DFT results

We ran PW6B95-D3(BJ)//ωB97X-D3(BJ) on the prereaction complex for gas-phase formation of InBrCl$_2$ and HCl from InCl$_3$ and HBr by protonolysis (singlet) (remark: not checked against measurements) and found that its enthalpy minus the summed enthalpies of the isolated reactants, all at 298 K is -29.8 kJ mol⁻¹.

When N$_{\mathrm{O}}$–Zr$_{\mathrm{Al}}$ in α-Al$_2$O$_3$ (charge -1, spin 1/2, about C1 symmetry, nucleus: Al with 6 O at 1.81 to 1.99 Å, 3.58 Å from the atom with the most spin) is calculated with HSE (remark: the isotropic part lacks core polarization), the smallest-magnitude principal value of the ²⁷Al hyperfine tensor is 14.2 MHz, the ²⁷Al principal hyperfine constant A$_{ii}$ (middle in magnitude) is 14.5 MHz and the largest-magnitude principal component of A(²⁷Al) is 16.7 MHz.

When initially unmodified, bare monoclinic WO$_3$(001) in which 3.7 O per square nanometre have each given way to 2 F (1.08 nm² cell) is calculated with HSE06//r²SCAN+rVV10 (remark: a rebuilt layer, which a real surface needn't reach), the vacuum-referenced VBM of the slab's upper half is -10.35 eV and the vacuum-referenced CBM projected on the upper half of the slab is -7.10 eV.

When atomic Si adsorbed on Si-terminated NbSi2(10-12) precovered with 13.7 Si per nm² (1.53 nm² cell) is calculated with RPBE//rev-vdW-DF2 (remark: the same calculation in rev-vdW-DF2 missed its lab check on clean surfaces; the surface itself rearranges; the layer has a lower arrangement that the search missed), the formation energy relative to SiH$_4$(g) and H$_2$(g) is 0.14 eV and the adsorption energy penalty vs. the clean surface (positive = weaker binding) is 0.28 eV.

When SiH$_3$SiHSiH$_3$ adsorbed on (112)-oriented, Si-terminated tetragonal WSi$_2$ after predeposition of 9.6 Si atoms per nm² (1.24 nm² cell) is calculated with rev-vdW-DF2 (remark: the surface itself rearranges), the shortest Si(adsorbate)–Si(surface) bond length is 2.34 Å, the longest Si–H bond in the adsorbed species is 1.51 Å and the longest Si-Si bond length in the adsorbate is 2.36 Å.

We ran rev-vdW-DF2 on Ir(Me-amd)(CO)2 adsorbed on Ir(111) precovered with 6.2 CH3 per nm² (1.61 nm² cell, Me-amd: N,N'-dimethylacetamidinate) and found that its Bader charge on the adsorbate (net) is 0.02 e, its ΔΦ$_{ads}$ is -0.65 eV and its largest harmonic frequency of the adsorbed species is 3049 cm-1.

We ran r²SCAN+rVV10 on the band of the umbrella of CH3 bonded to N (mixed with the antisymmetric deformation of CH3 bonded to Si; 2 modes per cell) at the reacting site after the step SiMe3(NMe2) → SiMe3* + NMe2* on bare Rh(111) surface (1.0 nm² cell) (remark: the product may have lower forms) and found that its contribution of the assigned motion to the band is 63 %.

When a C₃-back-bonded Si dangling bond near the polar-face interfaces of nitrided SiO$_2$ with 4H-SiC (0.7 Å into the 4H-SiC from interface 1, the Si face, (0001), of 4H-SiC against nitrided SiO2, total charge 0, reaction: Si-F + H2O → Si-OH + HF) is calculated with r²SCAN (remark: one path at one site in one model; an end point may not be fully relaxed; not checked against measurements), the relative energy of the transition structure (zero: neutral passivated defect alone + gaseous H$_2$O) is 1.54 eV and the energy of the final state with respect to the neutral passivated site alone and a free H$_2$O molecule is 0.03 eV.

We ran r²SCAN+rVV10 on a C atom (in CO; bonded to O, and to 3 Ni of the surface) of reacted Mo(CO)6 (split into C5MoO5 (on Ni) and CO (on Ni)) on bare Ni(111) (coverage 1.20 per nm²) (remark: other products may be lower) and found that its internuclear distance of the carbon-oxygen bond is 1.18 Å, its minimum C–Ni bond distance to the substrate is 1.92 Å, its d$_{max}$(C–Ni_surf) is 1.95 Å and its height above the topmost non-hydrogen atom of the adsorbate-free surface is 1.4 Å.

When an O atom (bonded to 1 In and 2 Ga; 3.00 Å from the defect) at interstitial H (charge -1; as a hydroxyl; nearest metals Ga at 2.5 Å, In at 2.6 Å, Zn at 2.6 Å, Zn at 3.0 Å and In at 3.1 Å) in amorphous phase of In-Ga-Zn-O with 3:2:1 cation stoichiometry is calculated with r²SCAN (remark: such values missed their lab check; a learned potential made the glass; it may ionize in a larger cell; metals trap two of the electrons, and in HSE06 such forms are almost never as stable as charge +1; includes a lasting rearrangement of the glass; the sign means little, as η is near 1), the C_Q(¹⁷O) is -4.08 MHz and the electric-field-gradient (EFG) asymmetry η is 0.97.

When the Pt$_{\mathrm{i}}$ defect in ferroelectric NbLiO$_3$ in R3c is calculated with DD-RSH-CAM (remark: a lower state may be missing; spin-orbit coupling matters here, and is left out; less sure for a partly filled d or f shell; this method missed its lab check), the transition level ε(0/2-) measured from the VBM is 5.17 eV and the transition level ε(0/2-) measured down from the CBM is 1.03 eV.

We ran r²SCAN+rVV10 on an O atom (bonded to C, and to Si of the surface; accepting an H bond from O) of intact adsorbed acetylacetone (enol) on bare Si(111), with adatoms and rest atoms (2×2) (coverage 0.65 per nm²) (remark: the real surface's full reconstruction is left out; at best metastable, as a reacted form is lower) and found that its internuclear distance of the oxygen-carbon bond is 1.39 Å, its O–Si bond length to the surface is 1.71 Å, its H···A contact length of the accepted hydrogen bond (D = O) is 1.95 Å and its height above the topmost non-hydrogen atom of the adsorbate-free surface is 1.6 Å.

We ran HSE on the Fe$_{\mathrm{i}}$ defect in Al$_7$BN$_8$ in Cm (an ordered alloy) and found that its minimum Fe–B interatomic distance in charge state -3 is 1.89 Å.

We ran HISS on the Ag$_{\mathrm{Zr}}$ defect in monoclinic ZrO$_2$ (net spin 0 μB at charge -1 and 1 μB at charge -2) (remark: such values missed their lab check) and found that its classical (Franck-Condon) emission energy for radiative electron capture at charge -1 is 2.34 eV and its Franck-Condon photoionization energy for electron release from charge -2 is 5.06 eV.

We ran r²SCAN+rVV10 on the reaction Hf(NH3)2* + 4 F* → Hf vacancy + HfF4(NH3)2(g) at a top Hf atom (originally bonded to 6 F) on amorphous HfOF$_2$ (1.39 nm² cell) (remark: not checked against measurements; a state may be metastable; one site of one small amorphous model) and found that its E$_{des}$(etch product) is 3.84 eV.

When a Ga atom (bonded to 4 O; 3.06 Å from the defect) at an O vacancy (charge 0; the missing O was bonded to 3 Ga; nearest metals Ga at 2.2 Å, Ga at 2.3 Å, Ga at 2.3 Å, Zn at 2.8 Å and Ga at 3.1 Å) in amorphous phase of In-Ga-Zn-O with 1:4:1 cation stoichiometry is calculated with LAK on r²SCAN geometries (remark: such values missed their lab check; a learned potential made the glass; includes a lasting rearrangement of the glass), the ⁷¹Ga QCC (C_Q) is -15.4 MHz.

We ran r²SCAN on HSE06 geometries on Ti$_{\mathrm{Al}}$–Zn$_{\mathrm{Al}}$ in wurtzite AlN (charge -1, spin 1/2, about Cs symmetry, nucleus: N with 2 Al at 1.84 Å, 1 Ti at 1.90 Å and 1 Zn at 2.05 Å, 1.9 Å from the atom with the most spin) (remark: in a test radical the isotropic part was over 25% off the all-electron value) and found that its ¹⁴N isotropic hyperfine coupling constant is -3.90 MHz and its ¹⁴N anisotropic hyperfine constant b (A∥ = a + 2b) is -0.45 MHz.

When InAlP2 (P-4m2) with Be on 3.12% of the In sites (3.4×10²⁰ cm⁻³) (ordered alloy, periodic array of neutral dopants, at the undoped r2SCAN lattice, no spin-orbit coupling) is calculated with r²SCAN (remark: not checked against measurements), the height of the valence-band maximum (VBM) above the Fermi energy is 0.145 eV and the E$_C$ − E$_F$ is 2.069 eV.

When As on Si's site next to Mg on Si's site in 4H-SiC in P63mc (4H polytype, charge +1, spin 1, on the hexagonal site of Si and the quasi-cubic site of Si, about Cs symmetry, nucleus: C with 4 Si at 1.88 to 1.89 Å, 2.88 Å from the atom with the most spin, mean of 2 alike) is calculated with PBEsol on HSE06 geometries, the isotropic ¹³C hyperfine coupling constant is 5.09 MHz, the dipolar part of the ¹³C hyperfine interaction, (A∥ − A$_{iso}$)/2 is 3.12 MHz and the atomic spin population (Voronoi partitioning) is 0.060 electrons.

We ran DD-PBE0 on r²SCAN geometries on an extra Co atom in amorphous SiOₓ with x = 1.5 (charge -1, Fermi level at mid-gap, mean over cells' lowest sites) (remark: not checked against measurements; the glass is a bond-switching model; an electronic state is unsure) and found that its solution energy relative to an isolated Co atom is 1.07 eV.

When Ga2O3 in C2/m (β-gallia-type structure, axes b < c < a, β = 104°, in compression along [001], other stresses relaxed) is calculated with r²SCAN (remark: past the first instability in r2SCAN), the length of the most stretched Ga–O bond at 24% compressive strain is 2.225 Å, the length of the most stretched Ga–O bond at 24.2% compressive strain is 2.230 Å, the length of the most stretched Ga–O bond at 24.5% compressive strain is 2.213 Å, the length of the most stretched Ga–O bond at 25% compressive strain is 2.202 Å, the length of the most stretched Ga–O bond at 25.5% compressive strain is 2.237 Å and the length of the most stretched Ga–O bond at 26% compressive strain is 2.315 Å.

When outward transport of boron atoms at the ScSi (010) facet terminated by scandium (axes c < a < b, 1.7 B atoms/nm², from its most stable site up to 2.15 Å deep to that on the surface) is calculated with rev-vdW-DF2 + harmonic transition-state theory (remark: not checked against measurements; run without spin, though it may be magnetic; metastable, as a structure with a displaced host atom lies over 1 eV lower), the lg(k/s⁻¹) at 200 °C is 7.3, the lg(k/s⁻¹) at 300 °C is 8.3 and the lg(k/s⁻¹) at 400 °C is 9.0.

We ran harmonic transition-state theory on optB88-vdW//rev-vdW-DF2 on the reaction Ni(CH3CH(CH2)CH3)Cl* + H* → NiCl* + CH3CH(CH3)CH3* on Al-terminated NiAl(100) (remark: the same calculation in rev-vdW-DF2 missed its lab check on barriers) and found that its log₁₀(k$_1$/s⁻¹), forward step, per site with θ = 1 for each adsorbed reactant, T = 200 °C is 1.3, its log₁₀(k$_1$/s⁻¹), forward step, per site with θ = 1 for each adsorbed reactant, T = 300 °C is 3.5, its log₁₀(k$_1$/s⁻¹), forward step, per site with θ = 1 for each adsorbed reactant, T = 400 °C is 4.9 and its log10 of the reverse rate constant in s⁻¹ at 300 °C, per site at unit coverages is 6.4.

When Hf-substituted perovskite SrZrO$_3$ (4 Hf on Zr sites per 8 formula units) (one quasi-random cell, stress-free, space group P-1, pseudocubic axes a ≤ b ≤ c, single domain at 0 K and fixed strain) is calculated with r²SCAN+rVV10 with PBEsol's Born charges and ε∞ (remark: this method missed its lab check), the average static dielectric constant is 30.7, the total (electronic + ionic) dielectric constant along a is 31.8, the static dielectric tensor component ε$_{bb}$ is 30.1 and the static permittivity parallel to the c axis is 30.1.